Simulation summary

Cr₂W, (10-10) surface slab, approx. thickness 8 Å, Mo instead of the outermost Cr / PBEsol / average DOS within approximately ±0.2 eV of the Fermi level 1.206 states/eV per atom
TaGeSb in P4/nmm, (100) surface, 5.6 Å film / r²SCAN+SOC / average DOS within approximately ±0.2 eV of the Fermi level 0.787 states/eV per atom
(010)-oriented orthorhombic CsKO₄Pt₂ surface in No. 38, 12.7 Å thick layer / optPBE-vdW / average DOS within approximately ±0.2 eV of the Fermi level 0.551 states/eV per atom
(010)-oriented orthorhombic AsCoNi surface in No. 62, 5.2 Å thick layer / v2-sregTM / average DOS within approximately ±0.2 eV of the Fermi level 0.722 states/eV per atom
cubic CoCuInSc in No. 216 / r²SCAN / average DOS within approximately ±0.2 eV of the Fermi level 0.374 states/eV per atom / average band velocity magnitude at EF 4.765 10⁵ m/s / spin polarization ratio near the Fermi energy 10.41 %
NiAu2Sn4 in C2/m / HSE06 / average DOS within approximately ±0.2 eV of the Fermi level 0.316 states/eV per atom
(101)-oriented monoclinic Ba₅In₄Mg₄ surface in No. 12, 4.7 Å thick layer / AM05 / average DOS within approximately ±0.2 eV of the Fermi level 0.892 states/eV per atom
monoclinic Ag₂Pd₆Pt in No. 12 / TM / average DOS within approximately ±0.2 eV of the Fermi level 1.445 states/eV per atom
(101)-oriented MoSi2-type AlAu₂ surface, 9.3 Å thick layer / HISS / average DOS within approximately ±0.2 eV of the Fermi level 0.256 states/eV per atom
(100)-oriented tetragonal Cu₃HfTi surface in No. 129, 4.8 Å thick layer / HSE06 / average DOS within approximately ±0.2 eV of the Fermi level 0.681 states/eV per atom
UAsS in P4/nmm / HISS / average DOS within approximately ±0.2 eV of the Fermi level 0.285 states/eV per atom / spin polarization ratio near the Fermi energy 57.53 % / highest spin moment of any atom 2.405 μB [measured: ordered moment 1.14 μB (for U, neutron diffraction)]
(11-20)-oriented rhombohedral Au₃InSc₄ surface in No. 166, 9.6 Å thick layer / SOGGA / average DOS within approximately ±0.2 eV of the Fermi level 0.748 states/eV per atom
tetragonal BaCo₂Si₂ in No. 139 / LDA / average DOS within approximately ±0.2 eV of the Fermi level 0.418 states/eV per atom
(110)-oriented cubic IrRuSc₂ surface in No. 225, 4.5 Å thick layer / HSE06 / average DOS within approximately ±0.2 eV of the Fermi level 0.683 states/eV per atom
TaCo4Al3 in I4/mmm / PBEsol / average DOS within approximately ±0.2 eV of the Fermi level 0.390 states/eV per atom / spin polarization ratio near the Fermi energy 45.81 % / polycrystalline shear modulus in the Voigt-Reuss-Hill approximation 107.8 GPa / Hill-averaged Young's modulus 274.8 GPa / single-crystal elastic constant C11 360.1 GPa / single-crystal elastic constant C12 96.39 GPa
(100)-oriented tetragonal Mg₂Pd surface in No. 140, 6.3 Å thick layer / r²SCAN+SOC / average DOS within approximately ±0.2 eV of the Fermi level 0.423 states/eV per atom